First-principles data

[r2SCAN] Zr2GaN (P63/mmc, no. 194): spread of the superconducting gap over the Fermi surface in r2SCAN, with any correction for spin-orbit coupling = 105 %, London penetration depth without defects in r2SCAN, with any correction for spin-orbit coupling = 59 nm, coherence length without defects in r2SCAN, with any correction for spin-orbit coupling = 609 nm, product of λ and the phonons' mean square energy in r2SCAN, with any correction for spin-orbit coupling = 317 meV², logarithmic mean energy of the phonons that couple in r2SCAN, with any correction for spin-orbit coupling = 17.2 meV